Crystal & Space group & Case & Method & Remark & Result \\
\hline
Heusler MnCo2Sb & Fm-3m & - & PET-OMat-S (machine-learned potential) & - & aggregate compressional wave velocity V$_P$ 5.179 km/s; polycrystalline transverse sound velocity 2.749 km/s; Debye temperature from elastic constants 383.7 K \\
CaH$_2$O$_2$ & - & sheet, in-plane ε$_{xx}$ = ε$_{yy}$ = -3% & PET-OMat-S (machine-learned potential) & - & lowest zone-center optical phonon frequency (negative if imaginary) 243.9 cm⁻¹ \\
AlGa2Sb3Te9 & - & sheet & DFT (LDA) & doubtful & workfunction 5.16 eV \\
LaScAl2O6 & I-42m & - & DFT-PBEsol & - & heat of formation -3.27 eV per atom \\
AsBiSeTe$_2$ & R3m, no. 160 & - & optB88-vdW & - & G$_{VRH}$ 18.95 GPa; VRH-averaged elastic modulus E 47.29 GPa; single-crystal elastic constant C11 78.27 GPa; single-crystal elastic constant C12 19.18 GPa; single-crystal elastic constant C13 19.62 GPa \\
Si2GeO6 & C222 & -1% biaxial strain in the (001) plane & PET-OMAD-S (machine-learned potential) & - & strain-induced change in total energy 1.005 meV atom⁻¹; mean in-plane stress (negative in compression) -1.085 GPa \\
C$_3$Ge$_2$Si$_4$Sn & R3m, no. 160 & at 2 GPa & WC & - & density of states N(E) averaged over approximately E$_F$ ± 0.2 eV 0.126 states/eV per atom \\
N$_3$NbTa$_2$ & P$\bar{6}$2c, no. 190 & - & DFT-r2SCAN & - & heat of formation -1.35 eV per atom \\